Calculated properties

Crystal  Symmetry  System  Functional  Remark  Calculated band gap Eg [eV]  expt.
silver selenide (Ag₂Se)  Cmcm  on the lattice of Ag2S  DFT-r2SCAN  doubtful  1.16  unstrained Ag2Se (P212121): band gap 0.08 eV (293 K)